First-principles data

Task: estimate the ωB97M-V//r2SCAN+rVV10 result for the reaction MoOCl4 → MoOCl3* + Cl* on hydroxylated monoclinic HfO2(-111), with 2.3 terminal OH and 2.3 bridging OH per nm² (1.31 nm² cell) (remark: not checked against measurements; other bonds change too).
Answer: reaction energy to the adsorbed products, relative to the separated reactants -2.95 eV